Calculated properties

r²SCAN predicts that CaYIn in P3m1 has an Y–In nearest-neighbor distance of 3.10 Å, a Ca–In nearest-neighbor distance of 3.11 Å and a Ca–Y nearest-neighbor distance of 3.52 Å.
r²SCAN gives Ba2Cu4USe6 in P21/c an average atomic basin volume of barium from Bader analysis of 27.0 Å3, an average atomic basin volume of copper from Bader analysis of 13.6 Å3, an average atomic basin volume of uranium from Bader analysis of 20.3 Å3 and an average atomic basin volume of selenium from Bader analysis of 29.9 Å3.